First-principles data

With r²SCAN, we obtain for Ga3 Pr5 (space group I4/mcm, No. 140) an energy of formation of -0.51 eV per atom.
Calculations on Co9 Sc2 Zr1 (space group R3̄m, No. 166) with r²SCAN yield an energy of formation of -0.19 eV per atom.
Calculations on Al11 Mn1 Y1 (space group C2/m, No. 12) with r²SCAN yield an energy of formation of -0.18 eV per atom.
With r²SCAN, we obtain for CoPd (space group R-3m) an energy of formation of 0.11 eV per atom.
With r2SCAN+rVV10, we obtain for Pa2 Pb1 Se6 (space group P3̄1m, No. 162) an energy of formation of -1.27 eV per atom.
Calculations on La2RuAuN (space group P4/mmm) with r²SCAN yield an energy of formation of -0.90 eV per atom.
Calculations on AuGeF6 (space group P-1) with r2SCAN+rVV10 yield an energy of formation of -2.01 eV per atom.
With r²SCAN, we obtain for Cl2 La2 O1 Se1 (space group Pmc2₁, No. 26) an energy of formation of -2.95 eV per atom.
Calculations on Cl6 Na1 W1 (space group C2/c, No. 15) with r2SCAN+U+rVV10 yield an energy of formation of -1.23 eV per atom.
Calculations on As1 Mo1 Ni1 (space group Pnma, No. 62) with r²SCAN yield an energy of formation of -0.17 eV per atom.
With r2SCAN+U+rVV10, we obtain for Br3 Mn1 Tl1 (space group Pnma, No. 62) an energy of formation of -1.16 eV per atom.
With r²SCAN, we obtain for Rh1 Si3 Zr1 (space group Cmmm, No. 65) an energy of formation of -0.69 eV per atom.